[DFT-PBEsol] ordered In0.4Ga0.6P0.6As0.4 [R3m, no. 160]: ΔEf = -0.26 eV per atom